DFT results

LiIn5Se8 in F-43m, No. 216 by DFT (r2SCAN) → ion-clamped dielectric constant (r²SCAN) 8.05
LiTlZnO3 in C2221, No. 20 by DFT (r2SCAN) → ion-clamped dielectric constant (r²SCAN) 5.59
MgZn3O4 in P-43m by DFT (r2SCAN) → ion-clamped dielectric constant (r²SCAN) 3.86
IrInSi3P4 in P1, No. 1 by DFT (r2SCAN) → ion-clamped dielectric constant (r²SCAN) 13.74